{"formula": "Na7AuSc6O14", "sg": "P-1", "xc": "r2SCAN, quasi-harmonic to first order", "average linear CTE at 300 K (r2SCAN) [×10⁻⁶ K⁻¹]": 14.1, "average linear thermal expansion coefficient from 300 to 1000 K calculated with r2SCAN [×10⁻⁶ K⁻¹]": 15.8, "r2SCAN-calculated mean Grüneisen constant at 300 K": 1.47, "r2SCAN thermal pressure coefficient at 300 K [MPa/K]": 4.14}